compound	symmetry	case	method	remark	result
reaction Rh(CH2CHCH2)(CO)2(g) + 2 N2O(g) → Rh(s) + CO2(g) + C2H2(g) + 2 CO(g) + 3/2 H2(g) + 2 N2(g)	-	-	ωB97M(2) with measured sublimation enthalpies	the same calculation in ωB97M-V missed its lab check	reaction enthalpy at 298 K -3.35 eV
gaseous ZrF2Cl⁻	-	singlet, anion of: chlorodifluorozirconium	r2SCAN-D4//ωB97X-D3(BJ)	-	electronic energy of the triplet relative to the singlet 0.17 eV
EI fragmentation pathway CI + e⁻ → C⁺ + I + 2e⁻ (gas phase)	-	-	B2GP-PLYP-D3(BJ)//ωB97X-D3(BJ)	not checked against measurements	thermochemical threshold energy at 0 K 13.91 eV
interstitial Tl atom in amorphous hydrogenated silicon nitride, a-SiN:H, containing 20 at.% H	-	defect charge +3, energetically preferred site of each cell, arithmetic mean over cells	r²SCAN	the glass is a bond-switching model; the guest binds to a flaw of the glass in some cells	Bader charge of Tl 0.72 e; net spin moment 0 μB
surface decomposition of SiClF2* to SiClF* + F* on the Si termination of NbSi2(10-12)	-	-	rev-vdW-DF2	this method missed its lab check	activation barrier from the adsorbed reactant 0.27 eV
Ru	P63/mmc	step along [0001] on the (10-10) surface, unreconstructed, terrace ending in a close pair of planes, one layer high, from the vicinal (6-1-50) surface with terraces 14.8 Å wide, lowest-energy edge termination in PBEsol, whose least coordinated atom is Ru with 7 neighbours	GGA-PBEsol	such dipoles came out smaller than the few measured ones	step dipole moment per period (positive if it lowers the work function) 0.228 D
rutile TiO2	P42/mnm	vacancy of O, charge 0, spin 1, about C1 symmetry, nucleus: Ti with 6 O at 2.00 to 2.03 Å, with the most spin	PBEsol on HSE06 geometries	hardly checked against measurements for such a metal; the orbital term is left out, and may be large	axial ⁴⁷Ti hyperfine coupling b (A∥ = a + 2b) 3.09 MHz
dissociation of adsorbed CH3NH2 into adsorbed CH2NH2 and H on the Hf/N-terminated HfN(100) surface	-	-	r2SCAN+rVV10//rev-vdW-DF2	not checked against measurements; the program warned about an electronic state	reaction energy (each species adsorbed separately) -0.39 eV
bare Pt(111) following hydrogen adsorption, 3.7 × 10¹⁴ cm⁻² H added	-	0.80 nm² supercell	r2SCAN+rVV10	r2SCAN+rVV10's magnetism here may be an artefact; this method missed its lab check on level shifts	work function 5.65 eV; change in work function from the unmodified surface -0.14 eV
Al3Ni	Pnma	0.2 at.% excess Al	r2SCAN + dilute-defect thermodynamics	this method missed its lab check on diffusion in compounds; a lower path may exist	effective activation energy at 300 °C of diffusion by the Ni vacancy, formation plus migration (along a) 2.72 eV; effective activation energy at 300 °C of diffusion by the Al antisite-vacancy pair, formation plus migration (along a) 3.06 eV; effective activation energy at 300 °C of diffusion by the Ni antisite-vacancy pair, formation plus migration (along a) 5.43 eV
Re3 cluster adsorbed on monolayer WSe2	-	most stable flat-lying geometry	r2SCAN+rVV10	the flat form may be barely stable, or a saddle	shortest Re-Re distance within the cluster 2.27 Å; shortest distance to a surface Se atom 2.49 Å; net Bader charge on the cluster 0.43 e; net Hirshfeld spin moment on the cluster 4.3 μB; adhesion energy against the free cluster frozen in this shape (positive if bound) 2.49 eV
splitting of a free CuCl(NH3) molecule into neutral Cu(NH3) and Cl fragments	-	-	PBE0-D3(BJ)//ωB97X-D3(BJ)	not checked against measurements	bond dissociation energy at 0 K 4.88 eV